Calculated properties

Crystal  System  Theory  Remark  Result
clean monoclinic ZrO$_{2}$(-111)  ordered monolayer of the thiol C11H24S (R-SH → RS* + H*, R = undecyl, H* on a surface anion), areal density 4.51 nm⁻², 2-molecule supercell  r2SCAN+rVV10 on rev-vdW-DF2 geometries  not checked against measurements; protons moved, so the layer isn't quite the equation's product  reaction energy per molecule (from the uncoated surface and the gas, negative if favourable) -2.10 eV
amorphous Al$_{2}$O$_{3}$ film surface with an areal OH density of 7.2/nm²  reaction Mo(MeCp)(CO)2(NO) → Mo(MeCp)(CO)(NO)* + CO (Mo(MeCp)(CO)2(NO) = dicarbonyl(methylcyclopentadienyl)(nitrosyl)molybdenum) at a full inhibitor layer of (dimethylamino)trimethylsilane (bound by SiMe3(NMe2) + H* → SiC3H9* + C2H7N; 2.7 per nm²), less one molecule per cell,, supercell area 1.11 nm², p$_{gas}$ = 10 Pa  transition-state theory on HSE06-D3(BJ)//r2SCAN+rVV10  not checked against measurements; from a constrained structure, not a true saddle; one patch of a glass that a learned potential made; the slab has a lower form; the true top may be higher; with estimated vibrations  Arrhenius activation energy of the reaction from the adsorbed state (250 °C) 0.90 eV; log10 of the rate constant of the reaction from the adsorbed state in s⁻¹ (250 °C) 4.4; log10 of the reverse rate constant in s⁻¹ (250 °C) 5.4; log10 of the reaction probability per collision (250 °C) -6.8
surface reaction NHN_ads → NH_ads + N_ads on single-crystal W(110)  -  rev-vdW-DF2  -  N-N distance in the transition state (breaking bond) 1.77 Å; magnitude of the transition state's imaginary frequency (rigid slab) 523 cm-1; net Bader charge on the adsorbate in the transition state -1.55 e; zero-point correction to the forward barrier -0.05 eV
interstitial H at the (111) twin boundary in MnP-type NiSi  most stable interstitial site, one solute atom per 1.14 nm²  DFT (r2SCAN)  not checked against measurements  segregation energy from an interstitial site in bulk NiSi (negative if bound) -0.81 eV
aqueous oxidation of the Si-H bond of Si(AsH2)(SiH3)(OH)-H (a cluster model of silicon with arsenic) by peracetic acid  one-step oxidation pathway at c$_{etchant}$ = 1 M, model with 3 additional explicit H₂O  ωB97M-V/SMD//B3LYP-D4  this method missed its lab check  Gibbs energy barrier at 25 °C (largest rise from the reactants or any minimum reached first) 116.1 kJ/mol; log10 of the Eyring rate per bond in s⁻¹ (25 °C, 1 mol/L of etchant) -7.5; log10 of the second-order Eyring rate constant per bond in L mol⁻¹ s⁻¹ (25 °C, dilute limit) -7.5
3-hexyne adsorbed on dried amorphous SiO2, with strained, exposed Si and 1.4 free OH per nm²  associative (non-dissociative) adsorption at 0.69 nm⁻²  r2SCAN+rVV10  one small patch, and a learned potential made the glass; the surface is metastable, as it has a lower form; at best metastable, as a reacted form is lower in r2SCAN+rVV10  net Bader charge on the adsorbate 0.12 e; vacuum level shift on adsorption -0.74 eV
amorphous In-Ga-Zn oxide (In:Ga:Zn = 1:1:2)  Zn atom (bonded to 4 O; 2.68 Å from the defect) at an O vacancy holding two H (charge +2; as one H on metal and a hydroxyl; the missing O was bonded to 2 In and 2 Zn; nearest metals Zn at 1.8 Å, In at 2.1 Å, In at 2.4 Å, Zn at 3.0 Å and Ga at 3.4 Å)  DFT (r2SCAN)  not checked against measurements; a learned potential made the glass; without the cell's charged background, about 0.2 eV higher per unit of positive charge; with the core hole its sign may differ  initial-state Zn 1s binding-energy shift (relative to its element's mean in the defect-free film) 0.06 eV; initial-state Zn 1s binding-energy shift (relative to the same atom without the defect) 0.22 eV
TiO$_{2}$ (rutile)  (110) film strained 50% of the way to the lattice of RhO2, space group Ima2, the ideal rutile cell's axes a ≤ b  r2SCAN+rVV10  not checked against measurements; functionals disagree on how polar it is; undoped rutile TiO2 comes out much too soft  mean polar displacement of Ti along a 0.000 Å; mean polar displacement of Ti along b 0.000 Å; mean polar displacement of Ti along c 0.000 Å; ionic polarization from formal charges 0.0 μC/cm²
InGaZnO$_{4}$ (amorphous, quench rate = 3 K/ps)  In atom (neighbours O at 2.05, 2.16, 2.19 and 2.37 Å; nearest metal Zn at 2.95 Å; 2.04 Å from the defect) at an O vacancy holding one H (charge 0; as H on metal; the missing O was bonded to 1 In, 1 Ga and 1 Zn; nearest metals Ga at 2.0 Å, In at 2.0 Å, Zn at 2.1 Å, Zn at 2.8 Å and Ga at 3.0 Å)  HSE06 on r2SCAN geometries  a learned potential made the glass; it may ionize in a larger cell; this form is never the stable one in HSE06  net s spin on the atom (in its PAW sphere) 0.060 electrons; net p spin on the atom (in its PAW sphere) 0.029 electrons; net d spin on the atom (in its PAW sphere) 0.006 electrons
bare (100) face of TiN  bis(cyclopentadienyl)ruthenium adsorbed, 1.16 nm² supercell  r2SCAN+rVV10  not checked against measurements  molecular adsorption energy (negative if bound) -0.77 eV
Ta(N(CH3)2)(NH2) adsorbed on N-terminated ε-TaN(10-11)  -  RPBE//rev-vdW-DF2  the same calculation in rev-vdW-DF2 missed its lab check  formation energy (against Ta(s), CH4(g), NH3(g) and H2(g)) 1.02 eV
O vacancy decorated with 2 F atoms near the amorphous SiO$_{2}$/amorphous InGaZnO$_{4}$ interface  1.6 angstroms inside the SiO$_{2}$ (amorphous) from interface 1  DFT (r2SCAN)  one site in one model; shallow levels aren't counted  stable charge across the gap of amorphous InGaZnO4 0.00 e
gaseous C2HF  name: fluoroacetylene  PBE0-D3(BJ)//ωB97X-D3(BJ)  not checked against measurements; the ion is at best metastable  anion vertical detachment energy 1.51 eV
amorphous 1:3:6 indium-gallium-zinc oxide  O atom (bonded to 4 Zn; 3.85 Å from the defect) at interstitial H (charge +1; as a hydroxyl; nearest metals Ga at 2.3 Å, Zn at 2.5 Å, In at 2.6 Å, In at 2.9 Å and Ga at 2.9 Å)  DFT (r2SCAN)  not checked against measurements; a learned potential made the glass; without the cell's charged background, about 0.2 eV higher per unit of positive charge; with the core hole its sign may differ  initial-state O 1s binding-energy shift (relative to its element's mean in the defect-free film) -0.22 eV; initial-state O 1s binding-energy shift (relative to the same atom without the defect) -0.07 eV
gas-phase dissociative ionization e⁻ + tfac → CH3C(O)CHCCF3⁺ (as loosely held pieces) + O + 2 e⁻  parent molecule: the neutral radical of the trifluoroacetylacetonato ligand  r2SCAN-D4//ωB97X-D3(BJ)  not checked against measurements  thermochemical threshold energy at 0 K 13.38 eV
amorphous 5:1:6 indium-gallium-zinc oxide  In atom (bonded to 4 O at 1.99 to 2.09 Å), defect-free quenched configuration #3  LAK on r2SCAN geometries  such values missed their lab check, which had only other elements; a learned potential made the glass  quadrupole coupling C_Q of ¹¹⁵In 323 MHz